First-principles data

| Crystal | Space group | Case | Functional | Remark | Result |
|---|---|---|---|---|---|
| ZrCu₂Cd | Fm-3m, No. 225 | - | r2SCAN | - | average DOS within approximately ±0.2 eV of the Fermi level 0.346 states/eV per atom; Fermi-surface average of v_F 5.771 10⁵ m/s |
| Mo₃Pt | Pm-3n, No. 223 | lattice fixed to that of Nb₃Pt | r2SCAN | doubtful: the average over energy may be far from the value at the Fermi level itself, and can even change the other way | average DOS within approximately ±0.2 eV of the Fermi level 1.206 states/eV per atom |
| BaPtZnIn | R3m, No. 160 | - | r2SCAN | - | average DOS within approximately ±0.2 eV of the Fermi level 0.433 states/eV per atom; Fermi-surface average of v_F 5.203 10⁵ m/s |
| Cr3Si-type V₃Ge | - | uniaxial ε_[001] = -1.5%, ε_⊥ = 0 | HSE06 | - | average DOS within approximately ±0.2 eV of the Fermi level 0.806 states/eV per atom; total energy per atom referenced to zero strain 0.416 meV atom⁻¹; uniaxial stress (+ tensile, − compressive) -3.736 GPa |
| Rh₂Sn₃Pb | Fmm2, No. 42 | under 12 GPa pressure | r²SCAN+SOC | - | average DOS within approximately ±0.2 eV of the Fermi level 0.352 states/eV per atom |
| niobium digermanide | I4/mmm, No. 139 | - | r2SCAN | - | average DOS within approximately ±0.2 eV of the Fermi level 0.293 states/eV per atom; Fermi-surface average of v_F 7.385 10⁵ m/s; intraband plasma frequency ω_p (isotropic average) 5.431 eV; Drude ħω_p (ab-plane component) 5.816 eV; ħω_p,c 4.565 eV; directionally averaged resistivity–mean free path product 13.96 10⁻¹⁶ Ω m² |
| NbZr₂SiC₄ | P3m1, No. 156 | - | HSE06 | - | average DOS within approximately ±0.2 eV of the Fermi level 0.352 states/eV per atom |
| W2GaC | R3m | +2.4% biaxial strain in the (0001) plane, other dimensions held | optB86b-vdW | - | average DOS within approximately ±0.2 eV of the Fermi level 0.644 states/eV per atom; Fermi-surface average of v_F 4.700 10⁵ m/s |
| HfZrTiSe₆ | P312, No. 149 | - | LDA | - | average DOS within approximately ±0.2 eV of the Fermi level 0.228 states/eV per atom |
| SrMg₂Cu₂ | I4/mmm, No. 139 | - | MS1 | - | average DOS within approximately ±0.2 eV of the Fermi level 0.523 states/eV per atom |
| Co₂NiGe₂ | R3m, No. 160 | under 8 GPa pressure | HSE12 | - | average DOS within approximately ±0.2 eV of the Fermi level 0.290 states/eV per atom |
| Sn₃Si₆C | Imm2, No. 44 | - | HSE06 | - | average DOS within approximately ±0.2 eV of the Fermi level 0.092 states/eV per atom |
| BeSnGe₂P₄ | I-4, No. 82 | - | HSE06 | - | average DOS within approximately ±0.2 eV of the Fermi level 0.386 states/eV per atom; single-crystal elastic constant C11 96.19 GPa; single-crystal elastic constant C12 59.61 GPa; single-crystal elastic constant C13 52.33 GPa; single-crystal elastic constant C33 44.23 GPa; single-crystal elastic constant C44 15.23 GPa |
| ZnGa₃Y₄ | Imm2, No. 44 | - | HSEsol | - | average DOS within approximately ±0.2 eV of the Fermi level 0.569 states/eV per atom |
| Zr₄ZnC₂Sb | P-6m2, No. 187 | lattice fixed to that of Zr₄SnC₂Sb | r2SCAN | - | average DOS within approximately ±0.2 eV of the Fermi level 0.548 states/eV per atom |
| Au₅Al | P-62m, No. 189 | - | rev-vdW-DF2 | - | average DOS within approximately ±0.2 eV of the Fermi level 0.299 states/eV per atom |